Calculated properties

[GGA-PBE] rhombohedral Cs2O(11-20) surface (R-3m), 4.3 Å thick film: surface energy = 0.08 J m-2
[LDA] HP3-SiS2(110) surface, 5.7 Å thick film: surface energy = 0.83 J m-2
[BKS (force field)] alpha-quartz SiO2 (P3221), (0001) surface, 5.5 Å film: surface energy = 3.59 J m-2 [measured: SiO2 (quartz, P3121): mean surface energy 0.78 J/m² (powder)]
[non-SCC DFTB (tight binding)] trigonal SiC2(11-20) surface (P-3m1), 4.4 Å thick film: surface energy = 2.09 J m-2
[RPBE] cubic TiH2(110) surface, 9.3 Å thick film (remark: doubtful: it includes the strain energy of another functional's geometry): surface energy = 1.60 J m-2
[GGA-PBEsol] ZrTaC2 (R-3m), (11-20) surface, 9.6 Å film: surface energy = 3.57 J m-2
[GGA-PBE] trigonal MnCdTe2(10-10) surface (P-3m1), 11.0 Å thick film (remark: not the ground state): surface energy = 0.28 J m-2
[WC] θ-Al2O3 (C2/m), (100) surface, 5.7 Å film (remark: doubtful: it includes the strain energy of another functional's geometry): surface energy = 0.96 J m-2 [measured: Al2O3 (phase not stated): mean surface energy 0.9 J/m²]